Simulation summary

Al,H-codoped polar orthorhombic ZrO2 (Pca2₁) with Al on 6.25% of cation sites and H on 3.12% of anion sites, stress-free, one quasi-random Zr30Al2O62H2 cell / r2SCAN+rVV10 / direction-averaged clamped-strain static permittivity 25.1 / static dielectric constant along the long a axis at fixed strain 20.6 / static dielectric constant along b at fixed strain 26.7 / κ along the polar axis c (static, fixed strain) 28.0
YCl3 + N2H4 → Y(NH2NH)Cl2 + HCl (gas-phase protonolysis) / collision-limit rate theory on PBE0-D3(BJ)//ωB97X-D3(BJ) (remark: the same calculation in ωB97M-V missed its lab check on rates; no saddle was found, and the real rate may be far lower; the pair may be trapped as a complex) / log10 k∞ at 100 °C (upper limit, k∞ in cm³ molecule⁻¹ s⁻¹) -16.7 / log10 k∞ at 200 °C (upper limit, k∞ in cm³ molecule⁻¹ s⁻¹) -15.2 / log10 k∞ at 300 °C (upper limit, k∞ in cm³ molecule⁻¹ s⁻¹) -14.2 / log10 k∞ at 400 °C (upper limit, k∞ in cm³ molecule⁻¹ s⁻¹) -13.5
Cu (space group Fm-3m), Ta-Ta pair (Ta on Cu's site), 108-site supercell, 4.42 Å apart, on lattice sites 4.37 Å apart, sharing 2 host neighbours / r²SCAN (remark: this method missed its lab check on indium's pairs in Cu and Ag; the interaction reaches far, so further shells and periodic images may matter) / Eb (positive if bound) 0.189 eV
Ge(100)-(2×1), with one H on each dimer atom, etch step (*Ge)2(*GeH)Ge• + CCl4(g) → (*Ge)2(*GeH)GeCl + CCl3(g) (the dangling bond taking Cl from CCl4), 1.28 nm² cell / HSE06-D3(BJ)//r2SCAN+rVV10 with a ωB97M-V cluster correction (remark: not checked against measurements) / pre-reaction adsorption energy (negative = favorable) -0.31 eV / net energy change from isolated reactants to isolated products -0.83 eV / E(adsorbed products) − E(separated reactants) -1.11 eV / energy required to desorb the volatile reaction product 0.27 eV
hafnium(IV) silicate (space group I41/amd), pair made of substitutional aluminum on the silicon site and substitutional phosphorus on the silicon site (Al_Si–P_Si), charge 0 / r²SCAN (remark: such values missed their lab check) / O 1s XPS binding energy shift from the pristine host (initial-state approximation, one atom 4.1 Å away from the defect center) -0.03 eV / O 1s XPS binding energy shift from the pristine host (initial-state approximation, one atom 4.2 Å away from the defect center) 0.08 eV
gaseous Co(CO)2(NO)(NCMe), name: (acetonitrile)dicarbonyl(nitrosyl)cobalt / G0W0@ωB97X-D3(BJ)//ωB97X-D3(BJ) (remark: not checked against measurements; spin-contaminated) / ionisation energy of occupied level 7, counted from the highest, degenerate levels grouped 13.6 eV / ionisation energy of occupied level 8, counted from the highest, degenerate levels grouped 13.9 eV / ionisation energy of occupied level 9, counted from the highest, degenerate levels grouped 14.3 eV / ionisation energy of occupied level 10, counted from the highest, degenerate levels grouped 14.4 eV / ionisation energy of occupied level 11, counted from the highest, degenerate levels grouped 14.8 eV / ionisation energy of occupied level 12, counted from the highest, degenerate levels grouped 14.9 eV
MgZnO2 (space group Pmc21), W on Zn's site, an ordered alloy / r2SCAN with HSE06 band edges (remark: an unsure finite-size correction) / ZPL energy for hole capture by the +2 charge state 1.96 eV / E_rel (h⁺ capture at q = +2) 1.08 eV / ⟨ħω⟩ (h⁺ capture, initial q = +2) 73 meV / lower bound to the Huang-Rhys S factor for hole capture at a centre in charge state +2 14.8 / classical barrier ΔEb for non-radiative hole capture in the +2 charge state 0.18 eV / free-to-bound emission linewidth at room temperature (hole capture in charge state +2) 0.70 eV
tungsten hemicarbide (space group P-31m), interstitial oxygen diffusion / RPBE on rescaled r2SCAN geometries (remark: not checked against measurements) / migration energy for three-dimensional diffusion excluding zero-point energy 1.85 eV / 3D diffusion barrier with r2SCAN zero-point correction 1.84 eV
isolated W adatom on Mo(211) / r2SCAN+rVV10 (remark: this method missed its lab check on metal adatoms; the adatom is metastable, as it's lower once it enters or rearranges the surface; the slab's magnetism may be an artefact) / energy change on adsorbing an isolated atom on the surface (negative if bound) -6.768 eV
4H-SiC(0001) surface with one OH bonded to each topmost Si atom, C atom (bonded to 3 H and N; one of 8 alike) of intact adsorbed Zr(NMe2)4, coverage 1.02 per nm² / r2SCAN on r2SCAN+rVV10 geometries (remark: an idealized termination; at best metastable, as a reacted form is lower) / C Bader charge (ground state) 0.33 e / Bader charge of C with the core hole (hole charge included) -0.77 e / ΔN_Bader of the adsorbate (core-hole state minus ground state, overestimates charge transfer) 0.09 / highest minus lowest initial-state C 1s core-level shift (CLS) among like atoms 0.50 eV
α-cristobalite SiO2(101) with 4.9 single silanols per nm², reaction Hf-O-H* + ZrCl4 → Hf-O-ZrCl3* + HCl (next cycle's ligand exchange; following O-H* + HfCl4 → O-HfCl3* + HCl and then O-HfCl3* + H2O → O-HfCl2(OH)* + HCl and then O-HfCl2(OH)* + H2O → O-HfCl(OH)2* + HCl and then O-HfCl(OH)2* + H2O → O-Hf(OH)3* + HCl; the grafted Hf is bonded to one O and one OH of the surface), 1.63 nm² cell / transition-state theory on ωB97M-V//r2SCAN+rVV10 (remark: r2SCAN+rVV10 missed its lab check on barriers; a lower path may exist; the products lie above the transition state) / log₁₀ of the first-order rate constant for reaction from the adsorbed state, in s⁻¹, at 100 °C -3.5 / log₁₀ of the first-order rate constant for reaction from the adsorbed state, in s⁻¹, at 200 °C 0.0 / log₁₀ of the first-order rate constant for reaction from the adsorbed state, in s⁻¹, at 300 °C 2.2 / log₁₀ of the first-order rate constant for reaction from the adsorbed state, in s⁻¹, at 400 °C 3.8
OsAl (space group Pm-3m), vacancy-mediated migration of lanthanum, on Al's site, paired with a vacancy of Al / r²SCAN (remark: not checked against measurements; an upper bound; activation energies built on it missed their lab check) / barrier to long-range 3D migration 5.04 eV / highest saddle-point energy for solute jumps, relative to the most stable solute–vacancy pair 2.63 eV
single W adatom on Au-substituted Ru(0001) (Au in 1/4 of the top layer) / transition-state theory on RPBE with r2SCAN+rVV10's prefactor (remark: not checked against measurements; the added element's arrangement is assumed) / adatom hop rate per path along the easy diffusion direction at 25 °C 1.2e-22 s⁻¹ / adatom hop rate per path along the easy diffusion direction at 100 °C 9.4e-16 s⁻¹ / adatom hop rate per path along the easy diffusion direction at 250 °C 6.7e-08 s⁻¹ / adatom hop rate per path along the easy diffusion direction at 400 °C 0.0015 s⁻¹
OH/H-terminated AlN(10-10) (one OH on each surface Al, one H on each surface N), band of the antisymmetric Al-N stretch of NH bonded to three Al (one mode per cell) at the reacting site before the step O-H* + HfCl4 → O-HfCl3* + HCl, 0.9 nm² cell / GGA-PBEsol / mean bond length ⟨r⟩ of the stretching bonds 1.897 Å
orthorhombic (Pca2_1) Hf0.5Zr0.5O2(001) ferroelectric capacitor with Nb-terminated NbN(111) electrodes at zero bias, 8 cation planes thick, ordered alloy, rock-salt NbN strained to fit the film, abrupt single-domain model, polarization counted from cubic fluorite, polarized from bottom to top, with one O moved from the film's outermost layer into the electrode at the top interface, one per 79 Å², neutral cell / r2SCAN+rVV10 (remark: this method missed its lab check; an electrode reconstructed; includes a change in the film far from the defect) / energy cost of moving the O atom from the film into the electrode 2.46 eV
dissociation of adsorbed CO2 into adsorbed CO and O on the Al/Ru-terminated RuAl(110) surface / RPBE//rev-vdW-DF2 (remark: the reactant is unbound in this method, so this means little) / ETS − EIS, with the adsorbed reactant as initial state 0.15 eV
monoclinic hafnium dioxide (space group P21/c), pair made of substitutional indium on the hafnium site and substitutional nitrogen on the oxygen site (In_Hf–N_O), charge +3, spin 1/2, on the O site with 3 Hf at a mean 2.08 Å, about C1 symmetry, nucleus: O with 4 Hf at 2.11 to 2.26 Å, 2.52 Å from the atom with the most spin / PBEsol on HSE06 geometries / isotropic ¹⁷O hyperfine constant A_iso -9.11 MHz / electron–nuclear dipolar coupling constant T for ¹⁷O (A∥ = A_iso + 2T) -3.66 MHz / eQV_zz/h at the ¹⁷O nucleus -1.04 MHz / ∫(ρ↑ − ρ↓) dV over the atom's Voronoi cell 0.022 electrons
Zn2SnO4 (P4122) with Cl on 3.12% of the O sites (1.5×10²¹ cm⁻³), periodic array of neutral dopants, site beside 3 Zn and 1 Sn, at the undoped r2SCAN lattice, site symmetry 1, no spin-orbit coupling / TASK on r2SCAN geometries (remark: the same calculation in HSE06 missed its lab check) / m_opt,∥c (undoped host, RBA, matched electron concentration) 0.482 m0 / rigid-band optical mass m*_opt perpendicular to c of the undoped crystal at matched electron density 0.489 m0
amorphous 2:3:1 indium-gallium-zinc oxide, Ga atom (bonded to 4 O; to 5 O without the defect; 3.02 Å from the defect) at interstitial H (charge +1; as a hydroxyl; nearest metals Ga at 2.4 Å, Ga at 2.6 Å, In at 2.7 Å, Ga at 2.8 Å and Ga at 3.0 Å) / HSE06 on r2SCAN geometries (remark: such values missed their lab check; a learned potential made the glass) / ⁷¹Ga quadrupolar coupling constant C_Q 10.6 MHz
diffusion of the pair of substitutional Cu and a vacancy on Ni sites along the coincidence interface of NiAl(110) with Si-terminated 3C-SiC(111), matched at 10:14 surface cells, rotated by 10.9°, SiC strained by 1.4% and -0.6% / r²SCAN (remark: this method missed its lab check; an idealized interface; a path might leave an antisite behind) / [1-10] migration barrier 3.06 eV / lowest-direction migration energy relative to bulk 0.24 eV / migration barrier in the easiest direction minus the bulk's, plus the segregation energy -0.19 eV
hexagonal wurtzite Al0.75Sc0.25N with a cation-site Si fraction of 8.33% and an anion-site C fraction of 8.33%, stress-free, one quasi-random Al32Sc12Si4C4N44 cell, uniform polarization reversal through the layered hexagonal structure / r²SCAN (remark: the same calculation in r2SCAN+rVV10 missed its lab check; real films switch at far lower fields) / intrinsic Ec from the steepest slope of the path (forward) 19.4 MV/cm / intrinsic switching field from the maximum slope of the energy path, backward 18.7 MV/cm
CuAu-I ordered InGaAs2, pair made of substitutional beryllium on the gallium site and substitutional silicon on the indium site (Be_Ga–Si_In), an ordered alloy, in its lowest form at each charge / HSE (remark: not checked against measurements) / ΔE^f (q = 0, hydrostatic, ΔV/V0 = -1.5%) -179 meV / ΔE^f (q = 0, hydrostatic, ΔV/V0 = +1.5%) 170 meV / ΔE_form (-2% biaxial strain, (001) plane, q = 0) -214 meV / ΔE_form (+2% biaxial strain, (001) plane, q = 0) 206 meV / strain-induced shift in formation energy for the lowest-energy defect orientation, uniaxial stress along tetragonal [100], -1% strain, q = 0 -53 meV / strain-induced shift in formation energy for the lowest-energy defect orientation, uniaxial stress along tetragonal [100], +1% strain, q = 0 50 meV
homogeneous gas reaction Al(CH3)3 + Br → Al(CH2)(CH3)2 + HBr (abstraction by Br) / ωB97X-D3(BJ) / length of the reacting C–H bond in the first reactant 1.10 Å / Mayer bond order of the reacting C-H bond in the first reactant 0.94 / atomic charge of Al in the first reactant from Hirshfeld population analysis 0.59 e / Hirshfeld charge q(C) at the first reactant's reaction site -0.32 e
amorphous In-Ga-O with In:Ga = 2:1, O atom (bonded to 3 In and 1 Ga; 3.63 Å from the defect) at an O vacancy holding two H (charge 0; as two H on metals; the missing O was bonded to 1 In and 2 Ga; nearest metals Ga at 1.9 Å, Ga at 2.0 Å, In at 2.5 Å, In at 3.1 Å and In at 3.3 Å) / HSE06 on r2SCAN geometries (remark: such values missed their lab check; a learned potential made the glass) / ¹⁷O C_Q 2.02 MHz